Calculated properties

ZrSiC2 [R3m] by r2SCAN+rVV10 → atomic volume 14.0 Å^3/atom
Ca2N2I [C2/c] by r²SCAN → D(E) averaged from about 0.2 eV below to about 0.2 eV above E$_{F}$ 0.397 states/eV per atom
NiIn$_{2}$AlO$_{6}$ [R3, rhombohedral] by LDA → D(E) averaged from about 0.2 eV below to about 0.2 eV above E$_{F}$ 0.396 states/eV per atom, DOS spin polarization near E$_{F}$ 99.76 %, largest local magnetic moment (spin contribution) 0.715 μ_B
MoPt$_{4}$Ni$_{3}$ [I4/mmm, tetragonal] by GAM (remark: doubtful: it includes the strain energy of another functional's geometry) → E$_{form}$ -0.08 eV/atom
Ag4Ge [P4/nbm] by r²SCAN (remark: doubtful: two programs disagree under PBEsol) → average of the 10 shortest interatomic distances from the Ag site 2.913 Å
C$_{18}$H$_{4}$Cl$_{4}$As$_{4}$S$_{4}$ [P$\bar{1}$, triclinic], +3% uniaxial deformation along [001] by HLE16 → computed E$_{gap}$ 0.89 eV
MgSn$_{2}$Se$_{3}$ [Immm, orthorhombic] by HSE06 → computed E$_{gap}$ 0.44 eV
NpAlGa [P6/mmm, hexagonal], +1.2% biaxial strain parallel to (0001) by TM (remark: doubtful) → computed E$_{gap}$ 0.00 eV
LuBiO$_{2}$ [R$\bar{3}$m, rhombohedral], -1.5% uniaxial deformation along [0001] by PBEsol → atomic volume 17.2 Å^3/atom
ScNi$_{5}$In$_{2}$ [I4/mmm, tetragonal] by r²SCAN → E$_{form}$ -0.17 eV/atom
CaAg2CuF8 [I-4] by PBEsol → E$_{form}$ -1.82 eV/atom
NbMo$_{2}$CrN$_{4}$ [P3m1, trigonal], P3m1 configuration, 9% heteroatomic pairs by BEEF-vdW → D(E) averaged from about 0.4 eV below to about 0.4 eV above E$_{F}$ 0.591 states/eV per atom
Mn$_{3}$Ge [Pm$\bar{3}$m, cubic], +3% uniaxial deformation along [001] by WC → orbital moment m$_{orb}$ of the most strongly magnetic element 0.021 μ_B, strain energy E$_{s}$ 2.816 meV per atom, stress along the uniaxial loading direction (positive for tension) 2.976 GPa
FeCo2Ni [P2/m] by LDA → D(E) averaged from about 0.2 eV below to about 0.2 eV above E$_{F}$ 1.043 states/eV per atom, average Fermi velocity 2.630 10⁵ m/s, DOS spin polarization near E$_{F}$ -28.32 %, largest local magnetic moment (spin contribution) 2.361 μ_B
VWRu$_{2}$Ni$_{4}$Si$_{10}$ [C2, monoclinic] by HSE06 → computed E$_{gap}$ 0.00 eV
AuAlS$_{2}$ [P4$_{2}$/m, tetragonal] by PBEsol (remark: doubtful: it relaxed to a cell whose proportions differ from the given one's by over 8%) → E$_{form}$ -0.65 eV/atom
Ni6AgAuZn4 [I4/mmm] by PET-OMat-S (machine-learned potential) → lowest zone-center optical phonon frequency (negative if imaginary) 77.15 cm⁻¹
La2CoN3 [Immm] by r²SCAN → a-axis lattice constant 3.681 Å, cell length b 3.816 Å, length of lattice vector c 12.62 Å, ρ 7.094 g/cm³, mean NN distance 2.126 Å
MgPt5Pd2 [I4/mmm] by SOGGA11 → atomic volume 15.1 Å^3/atom
Zr2PtS6 [P-31m], +2% biaxial strain in the (0001) plane by HSE06+D3 → lattice strain Δd/d$_{0}$ of the (0001) planes -1.388 %
Ba$_{2}$PtCu [R3m, rhombohedral], -2.25% biaxial strain parallel to (0001) by HSE06 → D(E) averaged from about 0.2 eV below to about 0.2 eV above E$_{F}$ 0.794 states/eV per atom, average Fermi velocity 3.666 10⁵ m/s, strain energy E$_{s}$ 9.516 meV per atom, average of the two in-plane principal stresses (tension taken as positive) -1.790 GPa
Fe2IrB3 [R32] by HSE06 → atomic volume 8.8 Å^3/atom
Pd$_{3}$In$_{7}$ [Im$\bar{3}$m, cubic] by MACE-MPA-0 (machine-learned potential) → atomic volume 22.2 Å^3/atom
V$_{6}$WFe [P4/mmm, tetragonal] by r²SCAN → atomic volume 13.1 Å^3/atom